DFT results

We ran DFT (PBEsol) on Hf5TiRh4 [P4/mmm, #123] and found that its volume per atom is 17.1 Å3/atom.
When chalcopyrite ZnSiAs2 (-3.6% biaxial strain in the (110) plane) is calculated with hybrid DFT (HSE06), the volume per atom is 20.5 Å3/atom.